Q: What does r2SCAN give for tetragonal CrRhPdPt (P4mm)?
A: The elastic constant (C11) is 408 GPa, the elastic constant (C12) is 82.7 GPa, the elastic constant (C13) is 154 GPa, the elastic constant (C33) is 311 GPa, the elastic constant (C44) is 117 GPa and the elastic constant (C66) is 63.7 GPa.